At the rev-vdW-DF2 level, an ordered monolayer of the aminosilane C10H17NSi (O-H* + R-SiMe2(NMe2) → O-SiMe2R* + HNMe2, R = phenyl) on hydroxylated m-HfO2(001), 7.6 bridging OH groups per nm² (coverage 2.53 molecules nm⁻², 2 per surface cell) (remark: this kind of calculation missed its lab check) shows a monolayer thickness (top atom of the uncoated surface to top atom of the molecules, excluding H) of 5.0 Å. According to rev-vdW-DF2, an ordered monolayer of the alcohol C10H5F17O (R-OH → RO* + H*, R = 1H,1H,2H,2H-perfluorodecyl, H* on a surface anion) on clean AlN(10-10) surface (coverage 2.16 molecules nm⁻², 1 per surface cell) (remark: this kind of calculation missed its lab check) has a monolayer thickness (top atom of the uncoated surface to top atom of the molecules, excluding H) of 9.3 Å. At the rev-vdW-DF2 level, an ordered monolayer of the alcohol C10H5F17O (R-OH → RO* + ½ H2, R = 1H,1H,2H,2H-perfluorodecyl) on pristine Cu(111) (coverage 3.64 molecules nm⁻², 2 per surface cell) (remark: this kind of calculation missed its lab check) shows a monolayer thickness (top atom of the uncoated surface to top atom of the molecules, excluding H) of 14.1 Å. At the rev-vdW-DF2 level, an ordered monolayer of the carboxylic acid C13H26O2 (R-COOH → RCOO* + ½ H2, R = dodecyl) on pristine Re(0001) (coverage 3.81 molecules nm⁻², 1 per surface cell) (remark: this kind of calculation missed its lab check) shows a monolayer thickness (top atom of the uncoated surface to top atom of the molecules, excluding H) of 12.8 Å. According to rev-vdW-DF2, an ordered monolayer of the alkyne C10H18 (R-C≡CH → RCC* + ½ H2, R = octyl) on pristine Ta(110) (coverage 4.35 molecules nm⁻², 1 per surface cell) (remark: this kind of calculation missed its lab check) has a monolayer thickness (top atom of the uncoated surface to top atom of the molecules, excluding H) of 9.9 Å. At the rev-vdW-DF2 level, an ordered monolayer of the amine C6H7N (R-NH2 → RNH2*, R = phenyl) on bare rutile TiO2(110) (3.49 molecules per nm², 2 per cell) (remark: this kind of calculation missed its lab check; sensitive to the slab's thickness) shows a monolayer thickness (top atom of the uncoated surface to top atom of the molecules, excluding H) of 4.0 Å. At the rev-vdW-DF2 level, an ordered monolayer of the carboxylic acid C7HF5O2 (R-COOH → RCOO* + H*, R = pentafluorophenyl, H* on a surface anion) on pristine (0001) face of the α polymorph of Al2O3 (coverage 3.41 molecules nm⁻², 2 per surface cell) (remark: this kind of calculation missed its lab check) shows a monolayer thickness (top atom of the uncoated surface to top atom of the molecules, excluding H) of 7.3 Å. According to rev-vdW-DF2, an ordered monolayer of the phosphonic acid C10H6F17O3P (R-PO(OH)2 → RPO3H* + H*, R = 1H,1H,2H,2H-perfluorodecyl, H* on a surface anion) on bare tetragonal SrTiO3(001), TiO2-ended (coverage 2.2 molecules nm⁻², 2 per surface cell) (remark: this kind of calculation missed its lab check) has a monolayer thickness (top atom of the uncoated surface to top atom of the molecules, excluding H) of 11.1 Å. According to rev-vdW-DF2, an ordered monolayer of the phosphonic acid C10H6F17O3P (R-PO(OH)2 → RPO3H* + H*, R = 1H,1H,2H,2H-perfluorodecyl, H* on a surface anion) on clean MgO(100) surface (coverage 3.79 molecules nm⁻², 2 per surface cell) (remark: this kind of calculation missed its lab check; protons moved, so the layer isn't quite the equation's product; the molecules pull a cation off the surface, and may etch it) has a monolayer thickness (top atom of the uncoated surface to top atom of the molecules, excluding H) of 16.3 Å. At the rev-vdW-DF2 level, an ordered monolayer of the amine C18H39N (R-NH2 → RNH2*, R = octadecyl) on bare Ti(0001) (3.85 molecules per nm², 2 per cell) (remark: this kind of calculation missed its lab check; r2SCAN+rVV10's magnetism here may be an artefact; without spin, though the layer may be magnetic) shows a monolayer thickness (top atom of the uncoated surface to top atom of the molecules, excluding H) of 17.6 Å. At the rev-vdW-DF2 level, an ordered monolayer of the amine C4H11N (R-NH2 → RNH2*, R = butyl) on bare hexagonal La2O3(0001) (2.99 molecules per nm², 2 per cell) (remark: this kind of calculation missed its lab check) shows a monolayer thickness (top atom of the uncoated surface to top atom of the molecules, excluding H) of 4.0 Å. According to rev-vdW-DF2, an ordered monolayer of the phosphonic acid C6H7O3P (R-PO(OH)2 → RPO3* + H2, R = phenyl) on pristine Rh(111) (coverage 4.6 molecules nm⁻², 2 per surface cell) (remark: this kind of calculation missed its lab check) has a monolayer thickness (top atom of the uncoated surface to top atom of the molecules, excluding H) of 7.1 Å. At the rev-vdW-DF2 level, an ordered monolayer of the alkyne C6H10 (R-C≡CH → RCC* + ½ H2, R = butyl) on pristine Ag(111) (coverage 3.97 molecules nm⁻², 2 per surface cell) (remark: this kind of calculation missed its lab check) shows a monolayer thickness (top atom of the uncoated surface to top atom of the molecules, excluding H) of 5.5 Å. According to rev-vdW-DF2, an ordered monolayer of the thiol C8H18S (R-SH → RS* + ½ H2, R = octyl) on bare WC(0001), ending in W (coverage 4.55 molecules nm⁻², 1 per surface cell) (remark: this kind of calculation missed its lab check) has a monolayer thickness (top atom of the uncoated surface to top atom of the molecules, excluding H) of 9.9 Å. According to rev-vdW-DF2, an ordered monolayer of C6H6O (R-OH → RO* + ½ H2, R = phenyl) on pristine Au(111) (coverage 3.92 molecules nm⁻², 2 per surface cell) (remark: this kind of calculation missed its lab check; without the herringbone reconstruction) has a monolayer thickness (top atom of the uncoated surface to top atom of the molecules, excluding H) of 4.8 Å. According to rev-vdW-DF2, an ordered monolayer of the sulfonic acid C6H6O3S (R-SO3H → RSO3* + ½ H2, R = phenyl) on pristine Al(111) (coverage 3.63 molecules nm⁻², 1 per surface cell) (remark: this kind of calculation missed its lab check) has a monolayer thickness (top atom of the uncoated surface to top atom of the molecules, excluding H) of 6.7 Å.